First-principles data

PtReS2Se2 in P3m1 by rSCAN → density of states within about 0.2 eV of the Fermi level 0.781 states/eV per atom
tungsten trisulfide (WS3) in P4/nmm by HSE06 (remark: doubtful: the step to a band edge, which was taken from another method's bands, may not hold here) → computed band gap 0.0 eV
GeIn2O7Si in Cm by revPBE (remark: doubtful) → hole mass (harmonic mean over directions) 2.342 m_e
C5Nb2Ta3 in R-3m, -0.5% biaxial strain parallel to (0001) by PBEsol → volume 11 Å³ per atom
GeHfIn2O7 in Cm by PBE → electron effective mass 0.37 electron masses
RhCuAl4 in I422, +1% uniaxial strain along [001] by PBEsol (remark: doubtful) → energy relative to the unstrained cell 0.864 meV/atom
MgZn7O8 in P3m1, -3% biaxial strain in the (0001) plane by rigid-ion Morse (force field) → energy relative to the unstrained cell 13.37 meV/atom, mean in-plane stress, positive in tension -6.394 GPa
WMoSi4 in C2/m, -4.5% biaxial strain in the (001) plane by PBE → density of states within about 0.2 eV of the Fermi level 0.111 states/eV per atom
AsNb3P2 in Cm, +2% biaxial strain in (010), no Poisson relaxation by r2SCAN → energy relative to the unstrained cell 15.48 meV/atom, mean in-plane stress, positive in tension 7.500 GPa
MnFe3 in P4/mmm, +1% biaxial strain in the (110) plane by PBE → magnetic moment 1.9 μB per atom
GeSbScTe4 in R3m, -1.6% biaxial strain parallel to (0001) by rev-vdW-DF2 → strain normal to the (0001) plane 1.561 %
C15 Mg2Th by AM05 → density of states within about 0.2 eV of the Fermi level 0.893 states/eV per atom
tetragonal PbTiO3 in P4mm by PBEsol → static dielectric constant 75; vs experimental value: static permittivity = 200 (perovskite, approximate value)
Ni3O7Sb2 in Cmc2_1 by PBE+U → lattice constant a 18.79 Å, lattice constant b 5.386 Å, lattice constant c 5.586 Å
C2Mn6SiSn in P4/mmm, -1.2% biaxial strain parallel to (001) by PET-OMat-S (machine-learned potential) → energy relative to the unstrained cell 4.179 meV/atom, mean in-plane stress, positive in tension -5.226 GPa
Ca2VGeO6 in P4/mmm by PBE → volume 11 Å³ per atom
BaCdFP in P4/nmm by RPBE → computed band gap 1.2 eV
BaO6SrZr2 in P4/mmm, -1.5% biaxial strain parallel to (001) by r2SCAN → computed band gap 3.8 eV
AlInO6Zn3 in R3m, +2% biaxial strain in (0001), no Poisson relaxation by PBE → energy relative to the unstrained cell 9.063 meV/atom, mean in-plane stress, positive in tension 6.011 GPa
CdF6Li2Zn in R3, +2.4% axial strain in the [11-20] direction by SevenNet-0 (machine-learned potential) → volume 12 Å³ per atom
Ge4IrPt3 in Pm, lattice fixed to that of IrPt3Si4 by PBEsol → computed band gap 0.0 eV
Ba2O9SrTi3 in Cm, +0.5% biaxial strain parallel to (001) by PBE (remark: doubtful) → hole mass (harmonic mean over directions) 1.523 m_e
AgCuO in Cmme by PBE → volume 16 Å³ per atom
sodium hexachlorotitanate (Na2TiCl6) in Fm-3m by LAK (remark: doubtful: it includes the strain energy of another functional's geometry) → formation energy -1.9 eV per atom